First-principles data

1. SnGe4STe4 (R3m), tellurium-site bromine (Br(Te)) (site 2 of 4), dopant: Br, 8.33%: r²SCAN+rVV10 lattice parameter along the a axis 4.184 angstrom, c 53.24 angstrom, doped-site bond distance d_avg, averaged over the 3 nearest neighbours 2.929 angstrom, lattice volume change on a per-atom basis -0.386 %
2. CoCuAl (F-43m): DFT-LDA density of states within about 0.4 eV of the Fermi energy 0.952 states/eV per atom
3. beta-LiPb, neutral missing lithium atom (v(Li)), cell size N_atoms = 32: PBE+D3 density of states within about 0.4 eV of the Fermi energy 0.366 states/eV per atom
4. SiO2 (silica) (I-4), (110) slab, 12.5 Å thin film: DFT (PBE) IP 8.11 eV; vs observed: SiO2 (amorphous): ionisation energy = 9.4 eV